r2SCAN+rVV10 run on RuC (F-43m), no spin finished: density ρ = 8.13 g/cm³, atomization energy per atom = 6.81 eV atom⁻¹
r2SCAN+rVV10 run on BiKPb (Pnma) finished: density ρ = 6.42 g/cm³, E_compound − E_competing phases = 61 meV/atom, atomization energy per atom = 2.49 eV atom⁻¹
DFT (r2SCAN) run on GaNi3Te2 (P6_3/mmc) finished: density ρ = 7.41 g/cm³, E_compound − E_competing phases = -8 meV/atom, atomization energy per atom = 3.86 eV atom⁻¹, N(EF) = 0.61 per eV per atom
DFT (r2SCAN) run on BaHf2HgO12Sr2Zr2 (C2) finished: density ρ = 7.49 g/cm³, E_compound − E_competing phases = 38 meV/atom, atomization energy per atom = 6.50 eV atom⁻¹
DFT (r2SCAN) run on Cd4Nd (Imma) finished: density ρ = 8.11 g/cm³, N(EF) = 0.59 per eV per atom
DFT (LDA) run on PtSbSe (P2_13) finished: density ρ = 10.57 g/cm³, E_compound − E_competing phases = 10 meV/atom, N(EF) = 0.40 per eV per atom
r2SCAN+rVV10 run on AsSi (R3m) finished: density ρ = 3.75 g/cm³, atomization energy per atom = 4.04 eV atom⁻¹ [experimental value: AsSi (C2/m): density 3.76 g/cm³]
DFT (r2SCAN) run on Hf2Pt3TiZn3 (Cmcm) finished: density ρ = 13.25 g/cm³, E_compound − E_competing phases = 11 meV/atom, atomization energy per atom = 5.17 eV atom⁻¹, N(EF) = 0.42 per eV per atom
DFT (r2SCAN) run on Nb3O5W (Amm2) finished: density ρ = 8.27 g/cm³, E_compound − E_competing phases = 237 meV/atom, atomization energy per atom = 6.74 eV atom⁻¹, N(EF) = 0.24 per eV per atom
DFT (r2SCAN) run on Re2C (P63/mmc) finished: density ρ = 18.48 g/cm³, E_compound − E_competing phases = -30 meV/atom, atomization energy per atom = 7.65 eV atom⁻¹, N(EF) = 0.24 per eV per atom
r2SCAN+rVV10 run on GeIrS (P2_1/c) finished: density ρ = 10.00 g/cm³, E_compound − E_competing phases = 17 meV/atom, atomization energy per atom = 5.45 eV atom⁻¹
DFT (r2SCAN) run on Y2Sc2Zr2BeB11 (Pm) finished: density ρ = 4.82 g/cm³, E_compound − E_competing phases = 63 meV/atom, N(EF) = 0.29 per eV per atom
r2SCAN+U run on MoNbO4 (P2/c) finished: density ρ = 5.91 g/cm³, E_compound − E_competing phases = -60 meV/atom
DFT (r2SCAN) run on CaCu2Ni2Si (Cmmm) finished: density ρ = 6.12 g/cm³, E_compound − E_competing phases = 44 meV/atom, atomization energy per atom = 4.30 eV atom⁻¹, N(EF) = 0.52 per eV per atom
DFT (r2SCAN) run on perovskite GaHoO3 finished: density ρ = 8.62 g/cm³, E_compound − E_competing phases = 27 meV/atom
r2SCAN+rVV10 run on Bi3CdLi3Mg2 (Imm2) finished: density ρ = 5.77 g/cm³, E_compound − E_competing phases = 2 meV/atom, atomization energy per atom = 2.40 eV atom⁻¹
DFT (r2SCAN) run on Fe3Pd (Pm-3n) finished: density ρ = 8.71 g/cm³, atomization energy per atom = 4.53 eV atom⁻¹, N(EF) = 0.59 per eV per atom
r2SCAN+rVV10 run on Co2SnTeZr2 (R3m) finished: density ρ = 8.17 g/cm³, E_compound − E_competing phases = 16 meV/atom, atomization energy per atom = 5.31 eV atom⁻¹
DFT (r2SCAN) run on Mo2O8SnW (C2/m) finished: density ρ = 7.62 g/cm³, E_compound − E_competing phases = 25 meV/atom, atomization energy per atom = 5.81 eV atom⁻¹
DFT (r2SCAN) run on CuBS2 (I-42d) finished: density ρ = 4.09 g/cm³, E_compound − E_competing phases = -16 meV/atom, atomization energy per atom = 4.44 eV atom⁻¹
DFT (r2SCAN) run on BSi3Ti5 (P6_3/mcm) finished: density ρ = 4.43 g/cm³, E_compound − E_competing phases = 33 meV/atom, atomization energy per atom = 5.67 eV atom⁻¹, N(EF) = 0.70 per eV per atom
r2SCAN+rVV10 run on Nb5SnTeTi (Pmm2) finished: density ρ = 8.68 g/cm³, atomization energy per atom = 5.90 eV atom⁻¹, N(EF) = 0.95 per eV per atom
r2SCAN+rVV10 run on CuGaGe2P4 (P-42m) finished: density ρ = 4.35 g/cm³, atomization energy per atom = 3.91 eV atom⁻¹
DFT (r2SCAN) run on monoclinic O3W (P2_1/c) finished: density ρ = 7.16 g/cm³ [experimental value: density 7.16 g/cm³]